Compound; Symmetry; Case; observed; Theory; Remark; Result
monoclinic Ba2Sr3Au4; P21/c; -; -; DFT (r2SCAN); -; D(EF) 0.58 per eV per atom
Y2CBr2; R-3m; -; -; r2SCAN+rVV10; -; "Pugh ratio (K/G) 1.65; longitudinal sound velocity vL 3.86 km s⁻¹; speed of sound (transverse waves) 2.24 km s⁻¹; average sound speed v_avg 2.48 km s⁻¹; Debye temperature θD 257 K; κL,min 0.56 W/m·K"
monoclinic RaSn3S4; Pm; -; -; r2SCAN+rVV10; -; energy offset between the first and second valence bands 0.43 eV
rhombohedral Ca4AgCd3; R-3m; -; -; DFT (r2SCAN); -; "orbital-resolved DOS at EF for Ca 3d (eV⁻¹ per Ca atom) 0.53; orbital-resolved DOS at EF for Ag 4d (eV⁻¹ per Ag atom) 0.023; orbital-resolved DOS at EF for Cd 4d (eV⁻¹ per Cd atom) 0.006"
Sm3SbO7; Cmcm; 121Sb Mössbauer spectrum; -; DFT (r2SCAN); -; "Sb IS vs. InSb 7.97 mm/s; Sb Mössbauer quadrupole coupling constant e²qQ -6.16 mm/s; EFG tensor eigenvalue Vzz for Sb 14.0 ×10²¹ V/m²; ηQ(Sb) 0.31"
La3Zn2; I4/mmm; -; -; DFT (r2SCAN); -; mean atomic volume 29 Å3/atom
lanthanum orthoferrite (LaFeO3); -; -; -; r2SCAN+U; -; "number of 5d electrons per lanthanum atom in filled states 1.2; barycentre of the filled part of the La 5d band referenced to the valence band edge Ev -2.97 eV; number of 4f electrons per lanthanum atom in filled states 0.2; barycentre of the filled part of the La 4f band referenced to the valence band edge Ev -2.08 eV; number of 3d electrons per iron atom in filled states 5.7; barycentre of the filled part of the Fe 3d band referenced to the valence band edge Ev -5.48 eV"
hexagonal Hf6BSb2; P-62m; -; -; DFT (r2SCAN); -; "orbital-resolved DOS at EF for Hf 5d (eV⁻¹ per Hf atom) 0.36; orbital-resolved DOS at EF for B 2p (eV⁻¹ per B atom) 0.032; orbital-resolved DOS at EF for Sb 5s (eV⁻¹ per Sb atom) 0.002; orbital-resolved DOS at EF for Sb 5p (eV⁻¹ per Sb atom) 0.042"
trigonal FeRhI6; P-31m; -; -; r2SCAN+U+rVV10 shifted to the HSE06 gap; -; "calculated E_onset − Eg 0.18 eV; direct absorption edge (α = 10 μm⁻¹) 1.85 eV; direct absorption coefficient at 589 nm 27 per μm; photovoltaic efficiency limit of a 0.5 μm film from direct optical transitions 24.8 %"
orthorhombic Ag3Au3Al2; Pmmm; -; -; DFT (r2SCAN); elastically unstable; D_calc 12 g/cm³
orthorhombic PbS3O10; Pbcn; -; -; r2SCAN shifted to the HSE06 gap + spin-orbit coupling; -; "direct absorption edge (α = 1 μm⁻¹) 5.91 eV; calculated E_onset − Eg 0.03 eV; direct absorption edge (α = 10 μm⁻¹) 5.96 eV; direct absorption coefficient at 589 nm 0.00 per μm; photovoltaic efficiency limit of a 0.5 μm film from direct optical transitions 0.0 %"
Ag2(NH3)4SO4; P-421c; -; refractive index 1.6104 (single crystal, in the basal plane, 293 K); r2SCAN+rVV10 shifted to the HSE06 gap; -; "n∞ 1.68; ε∞ 2.83; RI at 589 nm 1.71; birefringence Δn at long wavelengths 0.095; birefringence Δn at 589 nm 0.115; Abbe number 36"
monoclinic Zr4Nb2Ga3C3; C2/c; -; -; DFT (r2SCAN); -; "ħω_p 2.44 eV; vF,rms 3.25 ×10⁵ m/s; ρλ 30.3 ×10⁻¹⁶ Ω m²; lowest plasma frequency ωp 1.80 eV; largest intraband plasma frequency 2.75 eV; ρ × λ (best axis) 25.9 ×10⁻¹⁶ Ω m²"
monoclinic Rb2CdThS4; P2/m; -; -; r2SCAN+rVV10; -; "barycentre of the filled part of the Th 5f band referenced to the valence band edge Ev -1.20 eV; number of 3p electrons per sulfur atom in filled states 4.9; barycentre of the filled part of the S 3p band referenced to the valence band edge Ev -1.55 eV"
monoclinic Ba2NdMoO6; C2/m; -; -; r2SCAN+U; -; total magnetic moment without the 4f contribution 0.00 μB per formula unit
tetragonal Th2Tl; I4/mcm; -; -; DFT (r2SCAN); -; "real part of the relative permittivity at 633 nm -11; absorptive part ε2 of the complex permittivity for 633 nm light 27"